Simulation summary

transition-state theory on RPBE//r2SCAN+rVV10 run on hydroxylated α-cristobalite SiO2(101) with 4.9 single silanols per nm², reaction O-H* + VCl4 → O-VCl3* + HCl (first ligand exchange), 1.63 nm² supercell (remark: r2SCAN+rVV10 missed its lab check on barriers) finished: log10 of the rate of crossing the barrier in s⁻¹ (from the gas at 1 Torr, per free site, 100 °C) = -12.3, log10 of the rate of crossing the barrier in s⁻¹ (from the gas at 1 Torr, per free site, 200 °C) = -9.8, log10 of the rate of crossing the barrier in s⁻¹ (from the gas at 1 Torr, per free site, 300 °C) = -8.1, log10 of the rate of crossing the barrier in s⁻¹ (from the gas at 1 Torr, per free site, 400 °C) = -6.8